First-principles data

Crystal & Symmetry & Theory & Remark & Computed direct gap E$_{g}$,dir [eV] & experimental value \\
\hline
CuAlTe2 & R3m & HSE06 & doubtful & 0.282 & CuAlTe2 (I-42d): band gap 2.06 eV \\